[DFT-PBEsol] Ba2SrPt3Sb3 in R32, Bi substituting for Sb, 1 in 12: lattice parameter a = 7.866 angstrom, c lattice constant = 14.18 angstrom, doped-site bond distance d_avg, averaged over the 3 nearest neighbours = 2.720 angstrom, relative change in mean atomic volume = 0.418 %